Within PET-MAD-S 1.6 (machine-learned potential), AuMg2Sn [No. 216] is found to have a softest optical mode frequency at q = 0 (negative if unstable) of 29.59 cm^-1.